cobalt rhenium selenide CoReSe4 [Cmmm] by LAK (remark: doubtful: it includes the strain energy of another functional's geometry) -> E_f 0.07 eV/atom
intermetallic PtCuGaIn [F-43m] by mBEEF -> electronic density of states near the Fermi level (within about 0.2 eV) 0.236 states/eV per atom, ⟨vF⟩ 11.23 10⁵ m/s
intermetallic Ti4CoGa3 [P4/mmm] by PET-OMat-S (machine-learned potential) -> Voigt–Reuss–Hill shear modulus 49.14 GPa, Hill Young's modulus EH 129.7 GPa, single-crystal elastic constant C11 173.9 GPa, single-crystal elastic constant C12 76.30 GPa, single-crystal elastic constant C13 102.9 GPa, single-crystal elastic constant C33 168.6 GPa
NaAgI6 [P-1], +1.5% biaxial strain in the (001) plane by HSE06 hybrid DFT -> theoretical electronic band gap 0.88 eV
barium lead telluride BaPbTe2 [P4/mmm] by vdW-DF-C09 -> average volume per atom 38.3 Å^3/atom
Cr3Ge [Pm-3n], -1.5% biaxial strain in the (111) plane by r2SCAN meta-GGA -> elastic strain energy 8.266 meV/atom, mean in-plane stress σ∥ (positive = tensile) -7.615 GPa
intermetallic CrPt4Ni3 [I4/mmm], -2.4% [001] uniaxial strain by HSE06 hybrid DFT -> magnetic moment per atom 0.93 Bohr magnetons per atom
intermetallic Ni2MnGa [I4/mmm] by PBEsol+SOC -> theoretical electronic band gap 0.00 eV [experiment: Ni2MnGa (phase not stated): band gap = 0 eV (metallic, no gap)]
C14H16N2S6 [P-1], P = 4 GPa by HSE06+D3(BJ) -> theoretical direct band gap 1.764 eV, harmonic mean of the directional hole effective masses 1.080 m_0
W2S3Se [Cm], (100) biaxial strain, ε = +1.2% by r2SCAN+rVV10 -> harmonic mean of the directional hole effective masses 0.641 m_0
titanium tantalum selenide Ti3TaSe8 [P-3m1] by r2SCAN+rVV10 -> electronic density of states near the Fermi level (within about 0.4 eV) 0.372 states/eV per atom
hafnium platinum selenide Hf3PtSe8 [P1], ordered P1 structure by BEEF-vdW (remark: doubtful: the gap is so narrow that the bands may be inverted) -> harmonic mean of the directional hole effective masses 0.439 m_0
intermetallic Fe4Co2PtNi3 [Amm2], P = 6 GPa by PET-OMat-S (machine-learned potential) -> average volume per atom 10.7 Å^3/atom
intermetallic Mn2PbAl [P4/mmm], at the lattice parameters of Mn2GaAl by PBEsol+SOC -> theoretical electronic band gap 0.00 eV
aluminum titanium oxide Al2Ti2O7 [Fd-3m] by HSE12s -> theoretical electronic band gap 2.29 eV
intermetallic ZrCuAl [Imma], +1.5% [010] uniaxial strain by r2SCAN meta-GGA -> lattice parameter along the a axis 5.098 Å, lattice constant b 5.323 Å, c-axis length 7.218 Å, ρ 6.165 g/cm³, average nearest-neighbor distance ⟨dNN⟩ 2.707 Å, shortest Cu–neighbor distance in the first coordination shell 2.549 Å
magnesium cadmium sulfide MgCdS2 [P4/mmm] by BLYP -> theoretical electronic band gap 0.16 eV
K2CaPbBr6 [Fm-3m] by MGGAC -> average electron effective mass 0.51 m_0
Cs2MoOBr5 [I4mm] by DFT (PBEsol) -> average volume per atom 32.9 Å^3/atom
iron boride Fe5B2 [Cmmm] by SevenNet-0 (machine-learned potential) -> average volume per atom 9.8 Å^3/atom
GeSi7 [R-3m], +2.4% biaxial strain in the (0001) plane by LDA+SOC -> electronic density of states near the Fermi level (within about 0.2 eV) 0.458 states/eV per atom
intermetallic Hf3NbAl12 [Im-3m] by r2SCAN meta-GGA -> power reflection coefficient at 589 nm 49.55 %, refractive index at a wavelength of 589 nm 2.453, imaginary part of the refractive index at 589 nm 2.744, refractive index at a wavelength of 193 nm 1.191, imaginary part of the refractive index at 193 nm 2.876
tin selenide Sn3Se4 [Pbam] by DFT (PBEsol) -> ρ 5.815 g/cm³, average nearest-neighbor distance ⟨dNN⟩ 2.738 Å, lattice parameter along the a axis 8.118 Å, lattice constant b 11.74 Å, c-axis length 4.029 Å, avg. 1NN shell distance (Sn site) 2.992 Å
indium gallium antimonide InGaSb2 [P4/mmm], +2% [110] uniaxial strain by PET-OMat-S (machine-learned potential) -> elastic strain energy 3.147 meV/atom, uniaxial normal stress (compression negative) 1.815 GPa